Simulation summary

Compound & Space group & Case & Method & Quadrupole coupling eQVzz/h of ²⁷Al [MHz] & Net spin on the atom (in its Voronoi cell) [electrons] \\
\hline
wurtzite AlN & P63mc & Be on Al's site next to Si on Al's site, charge +1, spin 1/2, about Cs symmetry, nucleus: Al with 4 N at 1.89 to 1.90 Å, 2.84 Å from the atom with the most spin & PBEsol on HSE06 geometries & 1.44 & -0.002 \\